Computed values

2H-MoS2 (space group P6_3/mmc, no. 194), C_S-F_S complex, 2H polytype, at the measured lattice, charge 0, C3v symmetry, local vibrational mode: the highest of 2; PBEsol; ω_harm 641 cm^-1
amorphous oxide with a metal composition of In:Ga:Zn = 1:1:4, In atom (bonded to 6 O; 2.70 Å from the defect) at interstitial H (charge +1; as a hydroxyl; nearest metals Zn at 2.4 Å, Ga at 2.4 Å, Zn at 2.6 Å, In at 2.7 Å and Ga at 2.8 Å); r2SCAN (remark: such values missed their lab check, which had only other elements; a learned potential made the glass; includes a lasting rearrangement of the glass); indium-115 quadrupolar coupling C_Q -217 MHz; ηQ 0.54
cyclo[C(O)CH2CH2CCHCH2CH2CH](ads) + O(ads) → cyclo[C(O)CCH2CH2CHCCH2CH2](ads) + OH(ads) on Pt(111); harmonic transition-state theory on rev-vdW-DF2 (remark: this method missed its lab check on barriers); log10 of the forward rate constant in s⁻¹ at 200 °C, per site at unit coverages 3.4; log10 of the forward rate constant in s⁻¹ at 300 °C, per site at unit coverages 5.1; log10 of the forward rate constant in s⁻¹ at 400 °C, per site at unit coverages 6.3; log10 of the site-normalized backward rate constant in s⁻¹ at unit coverages, 300 °C 4.1
V_O near the interface of SiO2 on Si0.5Ge0.5(001), Si0.5Ge0.5 lattice-matched in plane to Si, 0.9 Å into the Si0.5Ge0.5 from interface 1, total charge 0, reaction: Si-Si + HF → Si-F + H-Si; r2SCAN (remark: one path at one site in one model; not checked against measurements); ETS − EFS 2.43 eV